DFT results

## HgSnSe₂ (P4/mmm, #123), P = 1.5 GPa
r2SCAN meta-GGA results
density of states within about 0.2 eV of the Fermi level: 0.232 states/eV per atom
mean Fermi velocity: 8.516 10⁵ m/s